Cs2PbSnI6 (space group Pmc21) ((001) biaxial strain, ε_∥ = +1.5%, ε_⊥ = 0) was studied in DFT-PBE (remark: doubtful), where its hole effective mass (harmonic mean over directions) equals 1.208 mₑ.

HfTiO4 (space group P21/m) (at 1.5 GPa) was studied in DFT-PBE (remark: doubtful), where its hole effective mass (harmonic mean over directions) equals 1.932 mₑ.

Within r2SCAN+D3(BJ), rocksalt RbBr (uniaxial [001] strain of -1%) is found to have a hole effective mass (harmonic mean over directions) of 1.446 mₑ, an E_strained − E_unstrained of 0.529 meV per atom and a uniaxial stress σ (positive in tension) of -0.411 GPa.

YGaO3 (space group C2/m) was studied in DFT (r2SCAN), where its hole effective mass (harmonic mean over directions) equals 2.475 mₑ.

Within DFT (LDA), SnHf3O8 (space group P3m1) (-0.8% isotropic strain within the (0001) plane) is found to have a hole effective mass (harmonic mean over directions) of 1.642 mₑ, an E_strained − E_unstrained of 1.060 meV per atom and an average in-plane stress (σ_xx + σ_yy)/2 (tensile > 0) of -0.664 GPa.

Within DFT (LDA), BaCaHf2O6 (space group I4mm) (remark: doubtful) is found to have a hole effective mass (harmonic mean over directions) of 1.452 mₑ.

TiSiC2 (space group R3m) was studied in DFT (r2SCAN), where its hole effective mass (harmonic mean over directions) equals 1.365 mₑ, its Voigt–Reuss–Hill shear modulus equals 77.55 GPa, its modulus of elasticity (Hill average) equals 204.9 GPa, its second-order elastic constant C11 equals 360.3 GPa and its second-order elastic constant C12 equals 108.0 GPa.

TaIrO4 (space group P21/c) (at 15 GPa) was studied in DFT-PBEsol (remark: doubtful: the gap is so narrow that the bands may be inverted), where its hole effective mass (harmonic mean over directions) equals 0.948 mₑ.

Within DFT-PBE, Cs3Rb2Br2I3 (space group I4/mmm) is found to have a hole effective mass (harmonic mean over directions) of 1.152 mₑ, a Voigt–Reuss–Hill shear modulus of 6.74 GPa, a modulus of elasticity (Hill average) of 17.50 GPa, a second-order elastic constant C11 of 23.69 GPa and a second-order elastic constant C12 of 15.09 GPa.

Within DFT-PBEsol, Ga3Al2P5 (space group R3m) is found to have a hole effective mass (harmonic mean over directions) of 0.259 mₑ.

CsMnI3 (space group P63/mmc) was studied in DFT-PBEsol (remark: doubtful), where its hole effective mass (harmonic mean over directions) equals 1.481 mₑ.

Within DFT (r2SCAN), Al4PAs2Sb (space group Cm) is found to have a hole effective mass (harmonic mean over directions) of 0.270 mₑ.

NaBiO2 (space group R-3m) was studied in DFT-PBEsol, where its hole effective mass (harmonic mean over directions) equals 2.574 mₑ.

Within DFT-PBEsol, pre-perovskite PbTiO3 (space group I4/m) (+2% biaxial strain in the (110) plane, other dimensions held) is found to have a hole effective mass (harmonic mean over directions) of 1.078 mₑ, an E_strained − E_unstrained of 6.179 meV per atom and an average in-plane stress (σ_xx + σ_yy)/2 (tensile > 0) of 3.615 GPa.

Within DFT-PBE, YScO3 (space group R-3c) is found to have a hole effective mass (harmonic mean over directions) of 0.776 mₑ.

HfZrS4 (space group P2/m) was studied in r2SCAN+rVV10, where its hole effective mass (harmonic mean over directions) equals 0.651 mₑ.

h-BN (-1.2% isotropic strain within the (0001) plane) was studied in non-SCC DFTB+LJ (tight binding) (remark: doubtful), where its hole effective mass (harmonic mean over directions) equals 0.905 mₑ.

A sheet of Sn2NBr (+1.6% uniaxial strain in its plane, at right angles to a shortest lattice vector) was studied in DFT (r2SCAN) (remark: doubtful), where its hole effective mass (harmonic mean over directions) equals 0.788 mₑ.

Within DFT-PBE, K4HgAs2 (space group R-3m) is found to have a hole effective mass (harmonic mean over directions) of 1.948 mₑ.

MoWTe4 (space group P-6m2) was studied in rVV10 (remark: doubtful), where its hole effective mass (harmonic mean over directions) equals 1.371 mₑ.

CSiO4 (space group I41md) (+2.4% strain along the [110] axis, no transverse cell relaxation) was studied in PBEsol+D3, where its hole effective mass (harmonic mean over directions) equals 1.998 mₑ.

Within DFT-PBE, Mg2HfZrO6 (space group P4/mmm) (remark: doubtful) is found to have a hole effective mass (harmonic mean over directions) of 1.870 mₑ.

Within DFT (LDA), WMoS2Se2 (space group Pm) (-4.5% isotropic strain within the (001) plane) is found to have a hole effective mass (harmonic mean over directions) of 1.140 mₑ.

RbAlO2 (space group Fd-3m) was studied in DFT (r2SCAN) (remark: doubtful), where its hole effective mass (harmonic mean over directions) equals 1.753 mₑ.